Calculated properties

Task: estimate the HSE06 result for a V_Te[0] center in Ga2HgSe3Te (space group No. 1) (35-atom supercell).
Answer: mean outward shift of the defect site's first shell of neighbours -0.346 Å and largest shift of a host atom 1.466 Å

Q: What does r2SCAN give for a V_Si[0] center (site 2 of 3) in CGe2Si3 (space group No. 8) (36-atom supercell)?
A: The mean outward shift of the defect site's first shell of neighbours is -0.135 Å and the largest shift of a host atom is 0.363 Å.

Task: estimate the r2SCAN result for a V_Mg[0] center in CuHfMgZn (space group No. 216) (32-atom supercell).
Answer: mean outward shift of the defect site's first shell of neighbours -0.129 Å and largest shift of a host atom 0.176 Å

Task: estimate the r2SCAN result for a V_Mo[0] center (site 1 of 3) in Mo7N8Ru (space group No. 156) (32-atom supercell).
Answer: mean outward shift of the defect site's first shell of neighbours 0.003 Å and largest shift of a host atom 0.186 Å

Task: estimate the r2SCAN result for a V_S[0] center (site 1 of 2) in Cd5S2Se4Zn (space group No. 8) (36-atom supercell).
Answer: mean outward shift of the defect site's first shell of neighbours -0.224 Å and largest shift of a host atom 0.748 Å

Task: estimate the PBEsol result for a Si_Cu[0] center in BaCaCu2Si2 (space group No. 164) (24-atom supercell).
Answer: mean outward shift of the defect site's first shell of neighbours 0.008 Å and largest shift of a host atom 0.040 Å

Q: What does r2SCAN give for a V_Zr[0] center (13-fold site) in As2RhZr6 (space group No. 157) (27-atom supercell)?
A: The mean outward shift of the defect site's first shell of neighbours is -0.008 Å and the largest shift of a host atom is 0.207 Å.

Q: What does r2SCAN give for a V_Pt[0] center (5-fold site) in Al4MnPt3Y2 (space group No. 115) (30-atom supercell)?
A: The mean outward shift of the defect site's first shell of neighbours is -0.053 Å and the largest shift of a host atom is 0.099 Å.